Calculated properties

Si vacancy with added 2 H near the interface of nitrided SiO2 on 4H-SiC(11-20), 2.2 Å into the 4H-SiC from interface 1
functional: TASK
remark: one site in one model; a metastable level in HSE06; the defect moves or rebonds away from this site; includes a wider rearrangement of the stack; the same calculation in HSE06 missed its lab check
transition level above valence band of 4H-SiC (+2/+1): 0.22 eV

O vacancy with added 2 H near the interface of Al2O3 on 4H-SiC(0001), 0.8 Å inside the amorphous Al2O3 layer from interface 1, which it forms with the Si face ((0001)) of 4H-SiC
functional: HISS
remark: one site in one model; the same calculation in HSE06 missed its lab check
transition level above valence band of 4H-SiC (+2/0): 2.17 eV